tetragonal HfSiO₄ (space group I4₁/amd, #141), Mn-for-Hf substitution, total magnetization (μB): 4 for q = +1, 3 for q = 0 / HISS (remark: the spin is unsure) / mass-weighted displacement ΔQ between the charge states (+1/0): 2.78 amu^½ Å / largest displacement of an atom between the charge states (+1/0): 0.16 Å
a-In–Ga–Zn–O with cation ratio In:Ga:Zn = 5:1:6, Zn atom (bonded to 4 O; 3.65 Å from the defect) at an O vacancy holding one H (charge -1; as H on metal; the missing O was bonded to 2 In and 1 Ga; nearest metals Ga at 1.6 Å, In at 1.7 Å, In at 2.4 Å, Zn at 3.3 Å and Zn at 3.7 Å) / r2SCAN (remark: such values missed their lab check; a learned potential made the glass; it may ionize in a larger cell; metals trap two of the electrons, and in HSE06 such forms are almost never as stable as charge +1) / quadrupole coupling C_Q of ⁶⁷Zn: 18.3 MHz / field-gradient asymmetry η: 0.71
an extra Mo atom in amorphous Ga2O3, charge +4, Fermi level at mid-gap, mean over cells' lowest sites / PBEsol on r2SCAN geometries (remark: not checked against measurements; a learned potential made the glass; charge or spin leaves the guest in some cells; this method may prefer other sites) / solution energy (against bulk Mo): -3.19 eV / solution energy (against a free Mo atom): -10.31 eV
rhombohedral ZnInGaO₄ (space group R3m, #160), Be-for-Ga substitution, ordered structure, charge state +1, phonon-carrier scattering neglected, directionally averaged / PBEsol (partly with r2SCAN force constants) + T-matrix and Boltzmann transport (remark: the same calculation in r2SCAN missed its lab check on dopants that give free carriers; the defect's scattering is probably a little low; the real, disordered material conducts heat much less well) / threshold defect concentration (lowering the lattice thermal conductivity at 300 K by 10%): 2.5e+19 cm⁻³ / threshold defect concentration (lowering the lattice thermal conductivity at 300 K by 50%): 6.5e+20 cm⁻³
silanol-terminated SiO₂ (α-cristobalite, (101) face) with 4.9 single ≡Si–OH sites per nm², surface O atom (bonded to Si, and to Zn of the adsorbate; 0.4 Å below the adsorbate-free surface's top heavy atom) beside the adsorbed product of the step O-ZnCl* + Sb(SiMe3)3 → O-Zn(Sb(SiMe3)2)* + SiMe3Cl (earlier: ZnCl2 binds at O-H and loses Cl as HCl), surface coverage 0.61 nm⁻² / r2SCAN+rVV10 (remark: the product may have lower forms) / bond length O-Si: 1.59 Å / bond length O-Zn (to the adsorbate): 1.82 Å
subsurface interstitial Cl under the Si-terminated TaSi2(10-12) surface, 1.0 Cl atoms/nm², most stable site up to 2.15 Å deep / r2SCAN+rVV10 on rescaled rev-vdW-DF2 geometries (remark: the same calculation in rev-vdW-DF2 missed its lab check on pure metals; a host atom moved far off its site; metastable, as a structure with a displaced host atom lies over 1 eV lower; reference state: a host atom moved far off its site) / energy relative to Cl on the surface: 7.05 eV
Ru(0001)-(2×2) with 0.25 ML of O in hcp sites, F atom (bonded to Si; one of 2 alike) of intact adsorbed SiF2, surface coverage 0.99 nm⁻² / r2SCAN ΔSCF on r2SCAN+rVV10 geometries (remark: not checked against measurements; a bond of the surface opens) / core-level F 1s binding-energy shift (relative to F bonded to Si in gaseous SiF2, after adding the adsorbate-free surface's work function): -2.86 eV / initial-state part of the F 1s shift (relative to F bonded to Si in gaseous SiF2, after adding the adsorbate-free surface's work function): -0.57 eV / final-state (screening) part of the F 1s shift (relative to F bonded to Si in gaseous SiF2, after adding the adsorbate-free surface's work function): -2.29 eV
gaseous NbCl5(OMe2)⁺, doublet, cation of: pentachloro(dimethyl ether)niobium / ωB97X-D3(BJ) / shortest Nb-Cl distance (center to ligand): 2.209 Å / longest Nb-Cl distance (center to ligand): 2.448 Å / Nb-O distance: 2.227 Å / smallest Cl-Nb-Cl angle: 62 degrees / largest Cl-Nb-Cl angle: 155 degrees / smallest Cl-Nb-O angle: 82 degrees
aqueous oxidation of the Si-Si bond of SiH3-SiH3 (a cluster model of silicon) by H2O2 with HCl, stepwise oxidation by 1 molar preassociated etchant with 3 added explicit waters / ωB97M-V/SMD//B3LYP-D4 (remark: this method missed its lab check; the vibrations don't confirm a saddle) / gas-phase electronic part of the Gibbs energy barrier at 25 °C: 224.6 kJ/mol / continuum solvation part of the Gibbs energy barrier at 25 °C: -131.3 kJ/mol / zero-point part of the Gibbs energy barrier at 25 °C: -1.6 kJ/mol / thermal enthalpy part of the Gibbs energy barrier at 25 °C: 0.7 kJ/mol / entropic (-TΔS) part of the Gibbs energy barrier at 25 °C: 42.1 kJ/mol
bare, unpassivated (100) MgO, Si atom (bonded to 4 O, and to O of the surface) of intact adsorbed Si(OEt)4, surface coverage 0.71 nm⁻² / r2SCAN ΔSCF on r2SCAN+rVV10 geometries (remark: not checked against measurements) / core-level Si 2p3/2 binding-energy shift (relative to Si bonded to 4 O in gaseous Si(OEt)4): -0.39 eV / initial-state part of the Si 2p3/2 shift (relative to Si bonded to 4 O in gaseous Si(OEt)4): 0.78 eV / final-state (screening) part of the Si 2p3/2 shift (relative to Si bonded to 4 O in gaseous Si(OEt)4): -1.17 eV
diamond cubic Si (space group Fd3̄m, #227), substitutional Zn complexed with substitutional Bi, charge 0, spin 1/2, about Cs symmetry, nucleus: Si with 3 Si at 2.33 to 2.35 Å and 1 Bi at 2.63 Å, 6.25 Å from the atom with the most spin / DD-PBE0 on HSE06 geometries (remark: probably depends on the cell's size) / net spin on the atom (in its Voronoi cell): 0.023 electrons
product complex of the gas-phase protolysis RuOF4 + (CH3)2NNH2 → RuO(CH3N(CH3)NH)F3 + HF, multiplicity = 1 / PW6B95-D3(BJ)//ωB97X-D3(BJ) (remark: not checked against measurements) / enthalpy at 298 K relative to the separated reactants: -149.8 kJ/mol